Computed values

SnTe3 in P4/nmm; LDA; average volume per atom 30.9 Å³ per atom
MoCa2N3 in P-1; MACE-MPA-0+D3(BJ) (machine-learned potential); average volume per atom 14.4 Å³ per atom
Sn5InY8 in I-4, neutral Y on the Sn site (site 2 of 2), calculated in a cell of 28 atoms; r2SCAN; mean density of states in a window of roughly ±0.4 eV centred on E_F 0.648 states/eV per atom
(10-11) U2PN2 surface in P-3m1, 5.8 Å slab; optPBE-vdW; spin polarization near E_F 74.49 %; largest on-site spin moment 1.716 μB
(100) Al2Ag4La surface in I4/mmm, 3.5 Å slab; MACE-MPA-0 (machine-learned potential); surface energy γ 0.91 J m-2
SnHgCu2Se2Te2 in C2, Bi-on-Se substitution, sublattice concentration 1/8; PBEsol; mean density of states in a window of roughly ±0.4 eV centred on E_F 0.205 states/eV per atom
Ca2SnO4 in Pbam, Rh substituting for Ca, 1 in 8; PBEsol+U+SOC; calculated largest gap near E_F 0.578 eV; calculated electronic gap between occupied and empty levels 0.349 eV [experiment: undoped Ca2SnO4 (Pbam): band gap 5.05 eV]
ScCaRaSbO6 in F-43m; PBEsol; highest zone-center phonon frequency of the computed cell 773.9 cm-1
Pb4Sn2S2Te3Se in Cm; SevenNet-l3i5 (machine-learned potential); average volume per atom 30.8 Å³ per atom
(11-20) In3La4 surface in R-3, 14.6 Å slab; r2SCAN; surface energy γ 0.77 J m-2
(10-10) Fe3CrSb4 surface in P-3m1, 3.4 Å slab; PBEsol; mean density of states in a window of roughly ±0.2 eV centred on E_F 0.832 states/eV per atom; spin polarization near E_F -49.53 %; largest on-site spin moment 3.564 μB
Ba3Al2Ge2 in Immm; SevenNet-0 (machine-learned potential); Voigt–Reuss–Hill shear modulus 11.41 GPa; E_Hill 30.28 GPa; Poisson's ratio (Hill) 0.326; longitudinal wave velocity of the polycrystalline aggregate 3.155 km s⁻¹; isotropic aggregate V_S 1.602 km s⁻¹; Debye temperature (elastic) 167.3 K
scandium oxide bromide, 2D sheet; TASK; valence band maximum below the vacuum level 7.86 eV
PdK2S2 in Immm, Sb-on-Pd substitution, sublattice concentration 1/7; PBEsol (remark: doubtful); calculated largest gap near E_F 0.491 eV
MnRhCl6 in C2, sheet, 2 layers; rev-vdW-DF2; cleavage energy E_cl 0.22 J m-2
SrBa2TeO6 in R-3; r2SCAN; calculated largest gap near E_F 4.261 eV; calculated electronic gap between occupied and empty levels 4.261 eV
Sn3In5 in P4/mmm, Pb-on-Sn substitution (site 1 of 2), 8.33% Pb doping; vdW-DF (remark: doubtful); mean density of states in a window of roughly ±0.4 eV centred on E_F 0.465 states/eV per atom
(001) Ru6WTi5 surface in Immm, 6.5 Å slab; LDA (remark: doubtful: it includes the strain energy of another functional's geometry); surface energy γ 2.91 J m-2
NbWMoS6 in P3m1, Se substituting for S (site 1 of 6), 1 in 24; r²SCAN+SOC (remark: doubtful: it includes the strain energy of another functional's geometry); substitutional energy 0.48 eV
Al2Ta2Ti3C3 in R3m, neutral vacant Ti site (site 2 of 3), calculated in a cell of 40 atoms; r2SCAN; mean density of states in a window of roughly ±0.4 eV centred on E_F 0.335 states/eV per atom
(010) NaSO2Br surface in P2_1/m, 11.0 Å slab; LDA; EA 4.96 eV
Ti5HfC2N4 in Pmm2; PBEsol; mean density of states in a window of roughly ±0.4 eV centred on E_F 0.345 states/eV per atom
Ni4SrO8 in R-3m; PBEsol; mean density of states in a window of roughly ±0.4 eV centred on E_F 0.655 states/eV per atom; spin polarization near E_F 45.62 %; largest on-site spin moment 0.917 μB
ZrHf4Se10 in C2/m, 2D sheet, thickness of 2 layers; HSE06+D3; cleavage energy E_cl 0.26 J m-2
(10-10) face-centered cubic gold surface, 11.1 Å slab; LDA; calculated band gap 0.00 eV [experiment: bulk Au (Fm-3m): band gap 0 eV (a metal, no gap)]
CuLa4Mg in P4/mmm; HSE06; formation energy from the elements -0.08 eV per atom
Al2Ga5In3P6As4 in C2; r2SCAN; average volume per atom 22.8 Å³ per atom
(110) AuRu2Y3 surface in P4/mmm, 7.2 Å slab; HSE06; mean density of states in a window of roughly ±0.2 eV centred on E_F 0.802 states/eV per atom
Hg3CdTe4 in Amm2, Au-on-Hg substitution (site 1 of 2), sublattice concentration 1/12; r2SCAN; substitutional energy 0.77 eV
Nb4AuSiC2 in P-6m2, (11-20) surface, 4.8 Å film; r2SCAN; workfunction 4.00 eV
Be2SSe in P-4m2; HSE06; calculated largest gap near E_F 3.385 eV; calculated electronic gap between occupied and empty levels 3.385 eV
CaNi2In2 in I4/mmm, (100) surface, 4.3 Å film; vdW-DF; workfunction 3.16 eV